First-principles data

r²SCAN gives a Zn atom (neighbours O at 1.88, 1.99 and 2.05 Å; H at 1.66 Å; nearest metal In at 3.01 Å; 1.66 Å from the defect) at an O vacancy holding one H (charge +1; as H on metal; the missing O was bonded to 3 In and 1 Zn; nearest metals Zn at 1.8 Å, In at 2.1 Å, In at 2.4 Å, In at 2.5 Å and Ga at 3.6 Å) in InGaZnO$_4$ in the amorphous state (remark: not checked against measurements; a learned potential made the glass; without the cell's charged background, about 0.2 eV higher per unit of positive charge; with the core hole its sign may differ) an initial-state Zn 1s core-level binding energy shift relative to the Zn average in the defect-free film of 0.78 eV and a ΔE$_B$(Zn 1s, initial state) with respect to the same site in the defect-free cell of 0.74 eV.
r2SCAN+rVV10//rev-vdW-DF2 gives B–N bond cleavage in adsorbed BN, leaving B* and N*, on IrAl(110) with mixed Al/Ir termination (remark: not checked against measurements) a reaction energy E$_{rxn}$, non-interacting separate adsorbates of 0.63 eV.
PBEsol (partly with r2SCAN force constants) + T-matrix gives interstitial Fe in zinc-blende GaAs in F-43m (neutral, 2 unpaired electrons) (remark: not checked against measurements; leaves out scattering by the defect's spin or reorientation) a resonance frequency for phonon scattering of 3.4 THz.
r2SCAN+rVV10 gives the reaction CoCl2(NH3)2* → CoCl2(NH3)2(g) at the added Co atom (originally bonded to 3 Co) on Co(0001) with an adatom (1.31 nm² cell) (remark: not checked against measurements; a state may be metastable; another spin state is close in energy) an energy to desorb the etch product of 3.45 eV.
r2SCAN with HSE06 band edges predicts that Hf on B's site in zinc-blende BP in F-43m (in the growth that favours it most, with chemical potentials relative to the elements of -2.34 eV for Hf and -0.43 eV for B) (remark: not converged with the cell's size; not checked against measurements) has an E$_{form}$ at the VBM (q = +1) of 5.67 eV, an E$_{form}$ at the VBM (q = 0) of 7.31 eV and a formation energy for E$_F$ in the middle of the band gap of 6.65 eV.
HSE06 on r2SCAN geometries gives a 3C-SiC crystal (F-43m) with 3.0×10²¹ phosphorus atoms per cubic centimeter incorporated on 6.25% of its silicon sites (periodic charge-neutral doping, pristine r2SCAN lattice constants, SOC not included) (remark: this method missed its lab check) a Drude effective mass of the dopant-free host with as many conduction electrons, modelled with rigid bands of 0.402 mₑ and an unscreened plasma frequency ħω_p (rigid-band model of the undoped host, same electron density) of 3.22 eV.
transition-state theory with Eckart tunneling on ωB97M-V//ωB97X-D3(BJ) predicts that the gas-phase reaction Hf(CH3)2Cp2 + cyclo[OSiH2OSiH2OSiH2OSiH2] → Hf(OSiH2OSiH2OSiH2OSiH2CH3)(CH3)Cp2 (second reactant: a molecular model of a siloxane ring of four Si; surface modeled: silica) (remark: not checked against measurements) has a log₁₀ of the rate coefficient in cm³ molecule⁻¹ s⁻¹ at 100 °C in the high-pressure limit of -28.2, a log₁₀ of the rate coefficient in cm³ molecule⁻¹ s⁻¹ at 200 °C in the high-pressure limit of -26.1, a log₁₀ of the rate coefficient in cm³ molecule⁻¹ s⁻¹ at 300 °C in the high-pressure limit of -24.7 and a log₁₀ of the rate coefficient in cm³ molecule⁻¹ s⁻¹ at 400 °C in the high-pressure limit of -23.6.
r²SCAN predicts that an extra Ru atom in amorphous Al2SiO5 (charge +2, Fermi level at mid-gap, mean over cells' lowest sites) (remark: not checked against measurements; a learned potential made the glass) has an E$_{sol}$ vs. bulk Ru of 4.30 eV and a solution energy relative to a free ruthenium atom of -1.97 eV.